Formula, Symmetry, System, Theory, Remark, Electron band mass [m0]
GaYI2Cl2, P-1, "(001) biaxial strain, ε = +2%", r2SCAN+rVV10, doubtful, 1.34
Ag2BaNb2O7, I4/mmm, -, DFT-PBEsol, -, 0.48
elpasolite YNaCs2Br6, Fm-3m, -, DFT-PBEsol, -, 1.19
ZnAs2Te, R3m, -, v2-sregTM, doubtful, 0.35
TiHfYKO6, F-43m, P = 4 GPa, DFT (r2SCAN), -, 0.54
lithium niobite (NbLiO2), -, [11-20] axis strained uniaxially by -1.2%, hybrid DFT (HSE06), -, 1.42
CTe2, Pbcn, -, rVV10, doubtful, 0.59
CsBe4As3 (cesium beryllium arsenide), P4/mmm, [001] axis strained uniaxially by -1.5%, PBEsol+D3, -, 0.34